[r²SCAN] Pd4Y3 (space group R-3), r2SCAN structure: product ρλ of resistivity and mean free path (constant mean free path, along a) = 27.2 ×10⁻¹⁶ Ω m², product ρλ of resistivity and mean free path (constant mean free path, along c) = 22.9 ×10⁻¹⁶ Ω m², product ρλ of resistivity and mean free path (constant mean free path, from the conductivity's mean over directions) = 25.6 ×10⁻¹⁶ Ω m²
[LAK] Rh3W (space group P63/mmc) (remark: not checked against measurements): product ρλ of resistivity and mean free path (constant mean free path, along a) = 12.2 ×10⁻¹⁶ Ω m², product ρλ of resistivity and mean free path (constant mean free path, along c) = 8.30 ×10⁻¹⁶ Ω m², product ρλ of resistivity and mean free path (constant mean free path, averaged over directions) = 10.5 ×10⁻¹⁶ Ω m²
[r2SCAN with spin–orbit coupling] Zintl phase sodium thallide, r2SCAN structure (remark: the lattice has imaginary phonons at 295 K in one or more functionals): product ρλ of resistivity and mean free path (constant mean free path) = 77.7 ×10⁻¹⁶ Ω m²
[LAK] Al3Cu2 (space group P-3m1) (remark: not checked against measurements): product ρλ of resistivity and mean free path (constant mean free path, along a) = 13.4 ×10⁻¹⁶ Ω m², product ρλ of resistivity and mean free path (constant mean free path, along c) = 15.3 ×10⁻¹⁶ Ω m², product ρλ of resistivity and mean free path (constant mean free path, averaged over directions) = 14.0 ×10⁻¹⁶ Ω m²
[GGA-PBEsol] In4PdCa (space group Cmcm), r2SCAN structure, axes a < c < b: product ρλ of resistivity and mean free path (constant mean free path, along a) = 13.1 ×10⁻¹⁶ Ω m², product ρλ of resistivity and mean free path (constant mean free path, along b) = 19.8 ×10⁻¹⁶ Ω m², product ρλ of resistivity and mean free path (constant mean free path, along c) = 16.6 ×10⁻¹⁶ Ω m², product ρλ of resistivity and mean free path (constant mean free path, from the conductivity's mean over directions) = 16.0 ×10⁻¹⁶ Ω m²
[LAK] TiRuSi (space group Pnma), r2SCAN structure, axes b < a < c: product ρλ of resistivity and mean free path (constant mean free path, along a) = 96.6 ×10⁻¹⁶ Ω m², product ρλ of resistivity and mean free path (constant mean free path, along b) = 64.9 ×10⁻¹⁶ Ω m², product ρλ of resistivity and mean free path (constant mean free path, along c) = 59.5 ×10⁻¹⁶ Ω m², product ρλ of resistivity and mean free path (constant mean free path, from the conductivity's mean over directions) = 70.5 ×10⁻¹⁶ Ω m²
[TASK] Be2Ta3 (space group P4/mbm) (remark: not checked against measurements): product ρλ of resistivity and mean free path (constant mean free path, along a) = 12.0 ×10⁻¹⁶ Ω m², product ρλ of resistivity and mean free path (constant mean free path, along c) = 6.75 ×10⁻¹⁶ Ω m², product ρλ of resistivity and mean free path (constant mean free path, averaged over directions) = 9.52 ×10⁻¹⁶ Ω m²
[HSE] potassium hexaboride (space group Pm-3m), r2SCAN structure: product ρλ of resistivity and mean free path (constant mean free path) = 17.6 ×10⁻¹⁶ Ω m²